| formula | space group | method | remark | formation energy [eV/atom] |
|---|---|---|---|---|
| RhPt2Cu4Ni | I4/mmm | r2SCAN+rVV10 | - | 0.0 |
| TaIrCu2Ni2 | Imm2 | HSE | - | -0.1 |
| FePt4 | No. 87 | DFT-LDA | doubtful: it includes the strain energy of another functional's geometry | -0.1 |
| Cs2AgPbCl6 | No. 225 | SevenNet-0 (machine-learned potential) | - | -1.4 |
| Ti2Pt2GeSi | R3m | r²SCAN | - | -1.0 |
| TiCoAs | No. 62 | r2SCAN+rVV10 | - | -0.8 |
| YScAl2O6 | No. 31 | DFT-LDA | doubtful: it includes the strain energy of another functional's geometry | -3.7 |
| TaWCo3 | No. 9 | r²SCAN | - | 0.1 |
| Hf3SiC | Cmcm | r2SCAN+SOC | doubtful: it includes the strain energy of another functional's geometry | -0.9 |
| Mg2Cd3S4Se | No. 44 | r²SCAN | - | -1.1 |
| Pd4Ni2Ge2Si | No. 38 | r²SCAN | - | -0.5 |
| Pb6Sn2Te5S3 | No. 8 | r²SCAN | - | -0.5 |